First-principles data

Calculations on the reaction GeCl4(g) → GeCl3* + Cl* (dissociative adsorption; GeCl3 goes to the Ge atom and Cl to the Si atom) at the two atoms of one dimer (bare Si and bare Ge) on Si(001)-(2×1):H surface, apart from the reacting sites (lateral cell area of 2.36 nm²) with transition-state theory on HSE06-D3(BJ)//r²SCAN+rVV10 with a ωB97M-V cluster correction (remark: r2SCAN+rVV10 missed its lab check on barriers) yield a log10 k (s⁻¹) for barrier crossing from the adsorbed state, 800 °C of 11.4 and a log10 k (s⁻¹) for barrier crossing from the adsorbed state, 1000 °C of 11.6.
With transition-state theory on r²SCAN+rVV10, we obtain for the etch step (*O)SiF3 + HF(g) + H2O(g) → *OH + H2O(g) + SiF4(g) (HF breaking the last Si-O back bond, with H2O as the proton's relay; once the site has reacted with 2 HF) on amorphous SiO2 with 4.1 OH per nm² (at a site where one Si atom starts bonded to F at 1.57, F at 1.57, F at 1.57, O at 1.59 Å, 1.45 nm² cell) (remark: this method missed its lab check on barriers; one patch of a glass that a learned potential made; one site of one small amorphous model; the products lie above the transition state; the surface is metastable, as it has a lower form) a log10 k (k in s⁻¹) at 25 °C, starting from the adsorbed state of 3.3, a log10 k (k in s⁻¹) at 250 °C, starting from the adsorbed state of 7.4 and a log10 k (k in s⁻¹) at 600 °C, starting from the adsorbed state of 9.6.
With transition-state theory on rev-vdW-DF2//r²SCAN+rVV10, we obtain for the etch step (*Si)Si(OH)3 + H2O(g) + NH3(g) → *SiH + NH3(g) + Si(OH)4(g) (H2O breaking the last Si-Si back bond, with NH3 as the proton's relay; once the site has reacted with 2 H2O) on hydrogen-terminated silicon (111) with one Si-H bond per top-layer atom (1.15 nm² slab model) (remark: r2SCAN+rVV10 missed its lab check on barriers; a higher saddle may lie on the way) a log₁₀ of the surface reaction rate constant k (s⁻¹) from the adsorbed state at 25 °C of -4.7, a log₁₀ of the surface reaction rate constant k (s⁻¹) from the adsorbed state at 250 °C of 1.9 and a log₁₀ of the surface reaction rate constant k (s⁻¹) from the adsorbed state at 600 °C of 5.3.